Simulation summary

PBEsol on HSE06 geometries gives the V<sub>O</sub>–B<sub>Mg</sub> center in periclase (MgO) (charge +2, spin 1/2, about Cs symmetry, nucleus: Mg with 5 O at 2.03 to 2.21 Å, 3.05 Å from the atom with the most spin, mean of 2 alike) (remark: the isotropic part lacks core polarization) an isotropic ²⁵Mg hyperfine coupling a of -19.3 MHz and an axial ²⁵Mg hyperfine coupling b (A∥ = a + 2b) of -1.55 MHz.